Calculated properties

Formula	Symmetry	System	Functional	Basal-plane ρ$_e$-ph at 300 K [μΩ cm]	c-axis electron-phonon resistivity at 300 K [μΩ cm]	e-ph coupling constant	Electronic mean free path ℓ at 300 K [nm]	expt.
AgNi4Zn5	P4/mmm	-	r²SCAN	6.083	4.195	0.176	22.32	-
Al2 Ga1 Ti1	#139	-	r²SCAN	9.396	11.09	0.187	15.03	-
Au1 Cu5 Sn2	#139	using the AuCu$_5$Ga$_2$ cell parameters	GGA-PBEsol	4.558	4.919	0.224	19.31	-
beta-Nb$_2$C	#162	-	GGA-PBEsol	37.77	29.04	0.291	6.396	Nb2C (hcp, P63/mmc): resistivity 65 μΩ cm (298 K)